Task: estimate the r2SCAN+rVV10 result for UB4H16 (#63).
Answer: in-plane hole effective mass m*_h,∥ 22 mₑ, effective hole mass for density of states calculations 16 mₑ, effective density of states at the valence band edge at 300 K 1.6e+21 cm^-3, energy separation to the next valence band of the same spin 0.00 eV and splitting between the highest spin-up and highest spin-down valence states 2.01 eV

Q: What does r2SCAN+rVV10 give for NpSrBr6 (#12)?
A: The in-plane hole effective mass m*_h,∥ is 7.8 mₑ, the effective hole mass for density of states calculations is 3.5 mₑ, the effective density of states at the valence band edge at 300 K is 1.6e+20 cm^-3, the energy separation to the next valence band of the same spin is 0.01 eV and the splitting between the highest spin-up and highest spin-down valence states is 0.48 eV.

Task: estimate the r2SCAN+U+rVV10 result for Cr2MgF12 (#2).
Answer: in-plane hole effective mass m*_h,∥ 7.1 mₑ, effective hole mass for density of states calculations 8.1 mₑ, effective density of states at the valence band edge at 300 K 5.8e+20 cm^-3, energy separation to the next valence band of the same spin 0.01 eV and splitting between the highest spin-up and highest spin-down valence states 1.48 eV

Task: estimate the r2SCAN+U+rVV10 result for MnPm2Cl8 (#12).
Answer: in-plane hole effective mass m*_h,∥ 7.8 mₑ, effective hole mass for density of states calculations 6.1 mₑ, effective density of states at the valence band edge at 300 K 3.8e+20 cm^-3, energy separation to the next valence band of the same spin 0.16 eV and splitting between the highest spin-up and highest spin-down valence states 0.65 eV

Task: estimate the r2SCAN+rVV10 result for C6H8CuN10O2 (#14).
Answer: in-plane hole effective mass m*_h,∥ 4.0 mₑ, effective hole mass for density of states calculations 5.0 mₑ, effective density of states at the valence band edge at 300 K 2.8e+20 cm^-3, energy separation to the next valence band of the same spin 0.04 eV and splitting between the highest spin-up and highest spin-down valence states 0.20 eV

Task: estimate the r2SCAN+U+rVV10 result for MnBiCl6 (#5).
Answer: in-plane hole effective mass m*_h,∥ 3.1 mₑ, effective hole mass for density of states calculations 2.9 mₑ, effective density of states at the valence band edge at 300 K 1.3e+20 cm^-3, energy separation to the next valence band of the same spin 0.16 eV and splitting between the highest spin-up and highest spin-down valence states 0.33 eV

Task: estimate the r2SCAN+U+rVV10 result for CrInF4 (#12).
Answer: in-plane hole effective mass m*_h,∥ 0.51 mₑ, effective hole mass for density of states calculations 0.79 mₑ, effective density of states at the valence band edge at 300 K 1.8e+19 cm^-3, energy separation to the next valence band of the same spin 2.27 eV and splitting between the highest spin-up and highest spin-down valence states 0.14 eV

Task: estimate the r2SCAN+rVV10 result for Eu(NO3)3 (P21/c).
Answer: in-plane hole effective mass m*_h,∥ 4.2 mₑ, effective hole mass for density of states calculations 9.9 mₑ, effective density of states at the valence band edge at 300 K 7.8e+20 cm^-3, energy separation to the next valence band of the same spin 0.00 eV and splitting between the highest spin-up and highest spin-down valence states 0.32 eV

Q: What does r2SCAN+U+rVV10 give for CoNi5Br12 (#12)?
A: The in-plane hole effective mass m*_h,∥ is 1.6 mₑ, the effective hole mass for density of states calculations is 3.7 mₑ, the effective density of states at the valence band edge at 300 K is 1.8e+20 cm^-3, the energy separation to the next valence band of the same spin is 0.00 eV and the splitting between the highest spin-up and highest spin-down valence states is 0.05 eV.

Task: estimate the r2SCAN+U+rVV10 result for MnGe5Cl12 (C2/m).
Answer: in-plane hole effective mass m*_h,∥ 1.8 mₑ, effective hole mass for density of states calculations 3.2 mₑ, effective density of states at the valence band edge at 300 K 1.4e+20 cm^-3, energy separation to the next valence band of the same spin 0.00 eV and splitting between the highest spin-up and highest spin-down valence states 0.04 eV

Task: estimate the r2SCAN+rVV10 result for InPtF6 (#12).
Answer: in-plane hole effective mass m*_h,∥ 5.4 mₑ, effective hole mass for density of states calculations 6.4 mₑ, effective density of states at the valence band edge at 300 K 4.1e+20 cm^-3, energy separation to the next valence band of the same spin 1.12 eV and splitting between the highest spin-up and highest spin-down valence states 0.97 eV